Calculated properties

With r²SCAN, we obtain for a (201)-oriented surface of Na3Mg3Sc3TeSe8 (Cm, no. 8) a surface energy of 0.5 J/m2.

With r²SCAN+rVV10, we obtain for a (01-12)-oriented surface of CsGeH3 (R3m, no. 160) a surface energy of 0.2 J/m2.

Calculations on a (112)-oriented surface of BaAu2Bi2 (I4/mmm, no. 139) with r²SCAN+rVV10 yield a surface energy of 0.6 J/m2.

Calculations on a (21-30)-oriented surface of MoSi (P-6m2, no. 187) with r²SCAN yield a surface energy of 2.4 J/m2.

With r²SCAN, we obtain for a (100)-oriented surface of vanadium dioxide fluoride (VO2F) (Cc, no. 9) (remark: may be polar) a surface energy of 0.4 J/m2.

Calculations on a (10-12)-oriented surface of Re2OsC (P-6m2, no. 187) with r²SCAN yield a surface energy of 3.8 J/m2.

Calculations on a (101)-oriented surface of Cs3TaTe4 (Pnma, no. 62) with r²SCAN+rVV10 yield a surface energy of 0.3 J/m2.

With r²SCAN, we obtain for a (101)-oriented surface of MgGe3P2 (I-4m2, no. 119) a surface energy of 0.9 J/m2.

Calculations on a (0001)-oriented surface of CdI2-type silicon(IV) sulfide (P-3m1, no. 164) with r²SCAN+D4 yield a surface energy of 0.1 J/m2.

Calculations on a (100)-oriented surface of A15 Ta3Ge with r²SCAN yield a surface energy of 2.4 J/m2.

With r²SCAN, we obtain for the (011) surface of Co2Al9 (P21/c) (no spin) a surface energy of 1.5 J/m2.

With r²SCAN, we obtain for a (10-1)-oriented surface of molybdenum monoboride (MoB) (P2_1/m, no. 11) a surface energy of 2.7 J/m2.

With r²SCAN+U, we obtain for a (110)-oriented surface of TlCuO (I-4m2, no. 119) a surface energy of 0.2 J/m2.

With r²SCAN, we obtain for the (110) surface of Rh3Ga7 (Im-3m) a surface energy of 1.0 J/m2.

Calculations on a (10-14)-oriented surface of Sc5Se4 (R-3m, no. 166) with GGA-PBEsol yield a surface energy of 1.0 J/m2.

With r²SCAN, we obtain for the (11-23) surface of Sc2B2S (P-6m2) a surface energy of 1.7 J/m2.

Calculations on a (103)-oriented surface of MgHfNbN3 (Imm2, no. 44) with GGA-PBEsol yield a surface energy of 1.4 J/m2.

Calculations on the (0001) surface of InGa3S4 (P3m1) (another cut) with r²SCAN+rVV10 yield a surface energy of 0.1 J/m2.

Calculations on a (104)-oriented surface of LiY2Mg2AlB12 (Pmc2_1, no. 26) with r²SCAN yield a surface energy of 2.0 J/m2.

With r²SCAN, we obtain for a (101)-oriented surface of Ni3Si2 (P2_1/m, no. 11) (spin polarisation off) a surface energy of 1.8 J/m2.

Calculations on a (11-21)-oriented surface of IrBO3 (P6_3/m, no. 176) with r²SCAN yield a surface energy of 1.2 J/m2.

Calculations on a (0001)-oriented surface of boron monophosphide (BP) (P6_3/mmc, no. 194) with r²SCAN+rVV10 yield a surface energy of 0.1 J/m2.

With r²SCAN, we obtain for the (100) surface of Na3CuSn2Ge2 (Pmmn) a surface energy of 0.3 J/m2.

With r²SCAN, we obtain for the (31-1) surface of LiBO2 (C2/m) a surface energy of 0.3 J/m2.